{"formula": "Ni3GeSi2", "sg": "Pmm2", "xc": "r2SCAN", "atomic volume [Å³/atom]": 11.9}
{"formula": "HfTi7N8O4", "sg": "Imm2", "case": "on the lattice of HfZr7N8O4", "xc": "PBEsol+U", "theoretical lowest direct bandgap [eV]": 1.418}
{"formula": "NiCo3Si8", "sg": "Cmmm", "case": "-0.8% biaxial strain in the (001) plane", "xc": "LDA", "near-Fermi-level density of states (DOS, window half-width ≈ 0.4 eV) [states/eV per atom]": 0.274, "energy relative to the unstrained structure [meV/atom]": 1.775, "mean biaxial stress (tension positive) [GPa]": -2.792}
{"formula": "RbCdCl2Br", "sg": "P4/mmm", "case": "+1% uniaxial strain along [001]", "xc": "r2SCAN", "atomic volume [Å³/atom]": 30.2}
{"formula": "Cs3VTe4", "sg": "I-43m", "xc": "r2SCAN+D3(BJ)-ATM", "hole eff. mass (directional harmonic avg.) [m_e]": 1.048}
{"formula": "Hf2VS2Se4", "sg": "Cm", "case": "-1% biaxial strain in the (001) plane", "xc": "vdW-DF2", "near-Fermi-level density of states (DOS, window half-width ≈ 0.2 eV) [states/eV per atom]": 0.464, "spin polarisation near the Fermi level [%]": 78.31, "highest spin magnetic moment among all atomic sites [μB]": 1.162}
{"formula": "InGaAl2Sb4", "sg": "P222", "case": "+3.38% shear strain between [010] and [100]", "xc": "r2SCAN", "near-Fermi-level density of states (DOS, window half-width ≈ 0.2 eV) [states/eV per atom]": 0.346, "energy relative to the unstrained structure [meV/atom]": 2.885, "tangential stress [GPa]": 1.032}
{"formula": "TiPdAu", "sg": "I4mm", "xc": "SevenNet-l3i5 (machine-learned potential)", "formation energy per atom [eV atom⁻¹]": -0.58}
{"formula": "GaBP2", "sg": "P3m1", "case": "-0.8% biaxial strain in the (11-20) plane", "xc": "evGW0@r2SCAN", "theoretical lowest direct bandgap [eV]": 1.351}
{"formula": "AcAgSeO6", "sg": "P312", "case": "on the lattice of AcAgTeO6", "xc": "r2SCAN", "near-Fermi-level density of states (DOS, window half-width ≈ 0.2 eV) [states/eV per atom]": 0.893}
{"formula": "BaCo2Pb2", "sg": "I4/mmm", "xc": "PBEsol", "near-Fermi-level density of states (DOS, window half-width ≈ 0.2 eV) [states/eV per atom]": 0.766, "spin polarisation near the Fermi level [%]": -0.13, "highest spin magnetic moment among all atomic sites [μB]": 0.599}
{"formula": "stannite Cu2ZnSiS4", "sg": "I-42m", "lab value": "Cu2ZnSiS4 (wurtz-stannite, Pmn21): density = 3.968 g/cm³ (300 K, X-ray)", "xc": "r2SCAN", "ρ [g cm⁻³]": 4.049, "average distance from each atom to its closest neighbor [Å]": 2.208, "cell parameter a [Å]": 5.223, "c [Å]": 10.49, "average Si-site bond length (4 nearest neighbors) [Å]": 2.149}
{"formula": "Zr3Bi2Sb", "sg": "Cmcm", "xc": "PBEsol", "atomic volume [Å³/atom]": 23.9}
{"formula": "C16H15", "sg": "P-1", "xc": "r2SCAN+D4", "remark": "doubtful: the cell isn't fully relaxed", "formation energy per atom [eV atom⁻¹]": -0.09}
{"formula": "Ti2HfVN4", "sg": "R3m", "xc": "r2SCAN", "near-Fermi-level density of states (DOS, window half-width ≈ 0.2 eV) [states/eV per atom]": 0.495}
{"formula": "NdNi2Al5", "sg": "Immm", "xc": "MACE-MPA-0 (machine-learned potential)", "remark": "without LO-TO splitting", "highest Γ-point phonon frequency [cm^-1]": 441}